Calculated properties

With HSE06 hybrid DFT, we obtain for oxygen interstitial close to the amorphous Hf₀.₅Zr₀.₅O₂/amorphous SiO₂ interface (4.0 Å into the amorphous Hf0.5Zr0.5O2 from interface 1, bonded to 3 Hf + 1 O at charge +2, bonded to 1 Hf + 1 Si at charge -2) (remark: one site in one model; a metastable level; the glass itself may hold the carrier; includes a wider rearrangement of the stack; the defect moves or rebonds away from this site; not converged with the cell's size; this method missed its lab check; includes rebonding) a vertical charge transition level above the VBM of amorphous Hf₀.₅Zr₀.₅O₂ (charge +1 → 0) of 1.95 eV, a Franck-Condon relaxation energy in charge state 0 after the vertical transition from +1 of 1.91 eV and a ΔQ (+1/0) of 15.4 amu^½ Å.